Task: estimate the r2SCAN+D3(BJ) result for a neutral As monovacancy (4-fold site) in trigonal Al3B3P4As2 (P3m1, no. 156) (48-atom supercell, referenced to the pure elements).
Answer: E_form 1.8 eV

Q: What does optB88-vdW give for neutral Ga on the Sb site (site 2 of 7) in rhombohedral gallium aluminum antimonide GaAl6Sb7 (R3m, no. 160) (42-atom supercell, referenced to the pure elements) (remark: doubtful: it includes the strain energy of another functional's geometry)?
A: The E_form is 1.6 eV.

Q: What does PBEsol give for neutral Zr on the Fe site in rhombohedral Zr-Fe-Al compound Zr2FeAl3 (R-3m, no. 166) (24-atom supercell, referenced to the pure elements)?
A: The E_form is 0.9 eV.

Q: What does PBEsol give for a neutral Ti vacancy in CaPbTi2O6 (Amm2) (30-atom cell, from the pure elements)?
A: The E_form is 12.7 eV.

Task: estimate the LDA result for a neutral Sc monovacancy (site 1 of 3) in orthorhombic Sc5As4Se (Immm, no. 71) (30-atom supercell, referenced to the pure elements) (remark: doubtful: it includes the strain energy of another functional's geometry).
Answer: E_form 4.2 eV

Task: estimate the HSE06 result for a neutral In vacancy in BaAg2InSe4 (I-42m) (32-atom cell, from the pure elements) (remark: doubtful: it includes the strain energy of another functional's geometry).
Answer: E_form 4.7 eV

Task: estimate the r²SCAN result for neutral Mg on the Ni site in monoclinic magnesium nickel fluoride MgNiF5 (C2/c, no. 15) (28-atom supercell, referenced to the pure elements) (remark: not the ground state).
Answer: E_form -3.9 eV

Task: estimate the PET-OMat-S (machine-learned potential) result for neutral Ga on the P site (next to 2 B) in orthorhombic GaInBP3 (Imm2, no. 44) (30-atom supercell, referenced to the pure elements).
Answer: E_form 0.7 eV

Task: estimate the PBEsol result for a neutral Hg interstitial in CdHg3ZnS5 (Cm) (30-atom cell, from the pure elements).
Answer: E_form 1.5 eV

Q: What does PBEsol give for neutral La on the Ba site in rhombohedral barium magnesium lanthanum selenide Ba3MgLa3Se8 (R-3m, no. 166) (30-atom supercell, referenced to the pure elements)?
A: The E_form is 0.2 eV.

Task: estimate the r2SCAN-L result for neutral Sb on the Zn site in trigonal calcium gold zinc antimonide Ca3Au2Zn2Sb4 (P-3m1, no. 164) (44-atom supercell, referenced to the pure elements) (remark: doubtful: it includes the strain energy of another functional's geometry).
Answer: E_form 1.5 eV

Task: estimate the r²SCAN result for a neutral Ca vacancy in Ca2AuGa (P4/mmm) (32-atom cell, from the pure elements).
Answer: E_form 1.2 eV

Q: What does HSE06 give for a neutral As monovacancy in tetragonal ordered InAs0.25Sb0.75 (I-42m, no. 121) (32-atom supercell, referenced to the pure elements) (remark: doubtful: it includes the strain energy of another functional's geometry)?
A: The E_form is 2.9 eV.

Task: estimate the r²SCAN result for a neutral Hg monovacancy (site 2 of 3) in monoclinic ordered Hg0.5Zn0.5S0.5Se0.5 (Cm, no. 8) (48-atom supercell, referenced to the pure elements) (remark: doubtful).
Answer: E_form 1.4 eV

Q: What does r²SCAN give for neutral B at an interstitial site in hexagonal yttrium nickel silicide Y2NiSi3 (P6/mmm, no. 191) (24-atom supercell, referenced to the pure elements)?
A: The E_form is 1.3 eV.

Q: What does r²SCAN give for a neutral Y monovacancy in tetragonal YBaSe2F (P4/mmm, no. 123) (30-atom supercell, referenced to the pure elements)?
A: The E_form is 9.7 eV.